Simulation summary

Formula; Theory; Average electron effective mass [mₑ]
skutterudite Sn3Ir2Se3; r2SCAN meta-GGA; 0.36